Simulation summary

Within optB86b-vdW on r2SCAN geometries, Nb migration by the vacancy mechanism in TaSi2 (P6222) (on Ta's site, paired with a vacancy of Ta, rich limits set by the pure elements or spontaneous vacancies, ignoring other compounds) (remark: the same calculation in r2SCAN missed its lab check; an upper bound; diffusion in real samples may be far faster) is found to have an activation energy of diffusion with equilibrium vacancies (Ta-rich) of 8.46 eV and an activation energy of diffusion with equilibrium vacancies (Si-rich) of 7.10 eV. the polar Pca2₁ phase of ZrO2 with 6.25 cat.% Ga and compensating vacancies on 1.56% of O sites ((001) film, +1% biaxial strain, one Zr30Ga2O63 SQS, lowest-barrier unconstrained switching path found, 32 f.u.) was studied in r2SCAN+rVV10, where its volume per cation site (at the transition state) equals 34.30 Å³ and its calculated band gap (at the transition state) equals 4.04 eV.